First-principles data

| Compound | Space group | System | Method | Result |
|---|---|---|---|---|
| YSbO4 | C2/c | - | G0W0 from r2SCAN | theoretical difference between the direct and fundamental G0W0 band gaps without excitonic effects 0.11 eV |
| α-SnO | P4/nmm | temperature: 900, bands: hse06, carriers: electrons, doping: 19 | strained cells' stresses (r2SCAN) | longitudinal modulus M passed to AMSET 71 GPa |